Within HSE12s, BaPbMgN6Ge6O6 (space group R3, no. 146) (remark: doubtful: it includes the strain energy of another functional's geometry) is found to have a ΔE_mix vs. R-3 Ba2MgN6Ge6O6 and R-3 Pb2MgN6Ge6O6 of 4.577 meV atom⁻¹.